{"formula": "reaction Ir(cod)(Cp)* + O* → Ir(cyclo[CCHCHCHCH])(cod)* + OH* on Ir(211)", "case": "cod: 1,5-cyclooctadiene", "xc": "optB88-vdW//rev-vdW-DF2", "remark": "this method puts whole depositions too far uphill", "reaction energy at infinite separation of the adsorbed species [eV]": -2.74}
{"formula": "silicon carbide", "sg": "No. 186", "case": "4H polytype, in compression along [2-1-10], other stresses relaxed", "xc": "r²SCAN", "remark": "past the first instability in r2SCAN", "length of the most stretched Si–C bond at 18% compressive strain [angstrom]": 1.845, "length of the most stretched Si–C bond at 20% compressive strain [angstrom]": 1.842, "length of the most stretched Si–C bond at 21% compressive strain [angstrom]": 1.841, "length of the most stretched Si–C bond at 22% compressive strain [angstrom]": 1.845}
{"formula": "isolated neutral Fe–Os atom pair", "case": "lowest electronic state found, relative to the separate atoms", "xc": "scalar-relativistic MP2", "remark": "not checked against measurements; lacks spin-orbit coupling, which matters here", "energy relative to the separated atoms at R = 1 Å [eV]": 132.2, "energy relative to the separated atoms at R = 1.1 Å [eV]": 76.40, "energy relative to the separated atoms at R = 1.2 Å [eV]": 42.64}
{"formula": "gaseous TeH(SiH3)", "case": "name: hydrido(silyl)tellurium", "xc": "binary-encounter-Bethe (BEB) theory on Hartree-Fock orbitals with an ωB97M-V threshold", "remark": "not checked against measurements", "Maxwellian electron-impact ionization rate coefficient at T_e = 2 eV [m³/s]": 6.1e-16, "Maxwellian electron-impact ionization rate coefficient at T_e = 3 eV [m³/s]": 4e-15, "Maxwellian electron-impact ionization rate coefficient at T_e = 5 eV [m³/s]": 2.1e-14, "Maxwellian electron-impact ionization rate coefficient at T_e = 10 eV [m³/s]": 9.1e-14}
{"formula": "K_i in amorphous In2O3", "case": "charge +1, Fermi level at mid-gap, mean over cells' lowest sites", "xc": "DD-PBE0 on r2SCAN geometries", "remark": "not checked against measurements; a learned potential made the glass", "solution energy relative to a free K atom [eV]": -2.40}
{"formula": "Sb in place of one Rh atom 4.3 Å below the Al/Rh-terminated RhAl(110) surface", "xc": "BEEF-vdW on rescaled rev-vdW-DF2 geometries", "remark": "the same calculation in rev-vdW-DF2 missed its lab check on pure metals", "ΔE_sub (Sb from SbH3(g) − 3/2 H2(g), Rh to Rh(s)) [eV]": 3.64}
{"formula": "reactant complex of the gas-phase reaction HfCpCl3 + SiH(NH2)3 → HfHCpCl2 + SiCl(NH2)3", "case": "singlet; second reactant: a molecular model of a hydride on nitride; surface modeled: silicon nitride", "xc": "ωB97X-D3(BJ)", "distance between the Hf and Cl atoms whose bond is broken in the reaction [angstrom]": 2.48, "Hf-Cl Mayer bond order (bond broken by the reaction)": 0.86, "distance between the Si and H atoms whose bond is broken in the reaction [angstrom]": 1.52, "Si-H Mayer bond order (bond broken by the reaction)": 0.73, "d(Hf–H) for the bond formed by the reaction [angstrom]": 2.23, "Hf-H MBO (bond formed on reaction)": 0.23}
{"formula": "the gas-phase reaction ZnCl(OEt) → ZnHCl + MeCHO", "xc": "PBE0-D3(BJ)", "remark": "not checked against measurements", "ΔH‡ (298 K), one step [kJ mol⁻¹]": 138.1, "entropy of activation at 298 K and 1 bar (one step) [J/(mol K)]": -9}